DFT results

crystal, space group, system, functional, mean lattice thermal conductivity at 300 K by the Boltzmann equation in PBEsol [W/(m K)]
Na2Mg(CO3)2, "R-3, #148", temperature: 300, Boltzmann equation in PBEsol, 2.70